First-principles data

Formula, System, Theory, ²⁷Al quadrupolar coupling constant [MHz], Asymmetry parameter η, Spin density integrated over the atom's Voronoi cell [electrons], Local s-channel spin population (PAW-sphere projection) [electrons], p contribution to the site's PAW-sphere spin magnetisation [electrons], Atomic d spin population ρd (PAW sphere) [electrons]
w-AlN, "Zn_Al center, charge +1, spin 1, about Cs symmetry, nucleus: Al with 4 N at 1.87 to 1.91 Å, 1.91 Å from the atom with the most spin, mean of 3 alike", HSE06 hybrid DFT, 4.77, 0.44, -0.002, -0.003, -0.003, 0.003